Simulation summary

ScZr2P (space group Cmcm)
functional: DFT (LDA)
remark: doubtful: it includes the strain energy of another functional's geometry
enthalpy of formation: -0.9 eV/atom

CuCd2GaTe4 (space group I-42m), In substituting for Cd, 1 in 8
functional: DFT (LDA)
remark: doubtful: it includes the strain energy of another functional's geometry
substitutional energy: 0.6 eV